DFT results

## zinc-blende HgSe (space group F-43m), Co substituting for Hg, 12.5% Co
r2SCAN+rVV10 results
calculated gap between filled and empty levels: 0.000 eV